Calculated properties

Ta3HfO8 (I-42m), on the lattice of Ta3TiO8 by DFT-PBEsol -> computed E_g 0.0 eV
Hg4Cd2SeTe5 (Cm) by DFT-PBEsol -> computed E_g 0.0 eV
MgZnPbCrO6 (R3) by DFT (LDA) -> computed E_g 0.7 eV
Mg2Hg3ZnS6 (P3m1) by r2SCAN0 -> computed E_g 2.4 eV
Ti5Nb (Amm2) by DFT (r2SCAN) -> computed E_g 0.0 eV
Ca2Cu2PAs (P-6m2) by hybrid DFT (HSE06) -> computed E_g 0.5 eV
Sr2TiNbO6 (C2/m) by PBEsol+SOC -> computed E_g 0.0 eV
TiNi4Zn2Ge (Immm) by optB88-vdW -> computed E_g 0.0 eV
Cd2Zn2SeTe3 (Fmm2), C2 order by GW (G0W0 from HSE06) -> computed E_g 1.7 eV
Sc5PdAl4 (P4/mmm), on the lattice of Sc5PdGa4 by AM05 -> computed E_g 0.0 eV
1T-VTe2 (P-3m1), -0.5% uniaxial strain along [0001] by DFT (LDA) -> computed E_g 0.0 eV
Sb2Te3 (I4_1md), on the lattice of In2Te3 by hybrid DFT (HSE06) -> computed E_g 0.4 eV; vs measured: Sb2Te3 (phase not stated): band gap 0.3 eV (approximate value, p-type)
Ca2Ga2O5 (Ima2), +1% biaxial strain in the (001) plane by GW (G0W0 from HSE06) -> computed E_g 4.6 eV
Sr4CdS5 (I4/m), on the lattice of Sr4PbS5 by hybrid DFT (HSE06) -> computed E_g 2.9 eV
BaLa2Ir (R-3m), -1% biaxial strain in the (0001) plane by r2SCAN+SOC -> computed E_g 0.0 eV
Zr2PbB (R-3m) by HISS -> computed E_g 0.0 eV
AgSn2InTe4 (P2/m) by hybrid DFT (HSE06) -> computed E_g 0.0 eV
BaB6 (Pm-3m) by DFT (LDA) -> computed E_g 0.0 eV
IrSbTe (P213), +2% biaxial strain in the (111) plane, other dimensions held by DFT-PBEsol -> computed E_g 0.6 eV
In2SnAs (P6_3/mmc) by DFT (r2SCAN) -> computed E_g 0.0 eV
Bi3NbO7 (C2221) by hybrid DFT (HSE06) -> computed E_g 3.0 eV
YZnAl (P6_3/mmc), -2.4% biaxial strain in the (0001) plane by DFT-PBEsol -> computed E_g 0.0 eV
Pb3SnSe2Te2 (P4/mmm), -0.75% uniaxial strain along [110] by DFT (LDA) -> computed E_g 0.0 eV
NaIBr2 (R-3m) by hybrid DFT (HSE06) -> computed E_g 2.3 eV
Pd2Au3In3 (P-62m) by hybrid DFT (HSE06) -> computed E_g 0.0 eV
FeGa3 (P4_2/mnm), +2.25% shear strain between [100] and [001] by N12 -> computed E_g 0.4 eV
Sn3GeTe4 (P2/c), +3% uniaxial strain along [001], other dimensions held by DFT (r2SCAN) -> computed E_g 0.2 eV
cubic perovskite CsMgF3, started as I4/mcm by DSH -> computed E_g 12.1 eV
C10H24Cu2N4O8 (P-1), at 2 GPa by HSE12s (remark: not the ground state) -> computed E_g 4.4 eV
ErSb2O4Cl (P4/mmm) by r2SCAN+SOC -> computed E_g 0.5 eV
NaLi2AcBi2 (P-3m1) by hybrid DFT (HSE06) -> computed E_g 0.7 eV
Mg3Cd3S4Se2 (P3m1), +1.5% biaxial strain in the (0001) plane by PBEsol+D3 -> computed E_g 1.5 eV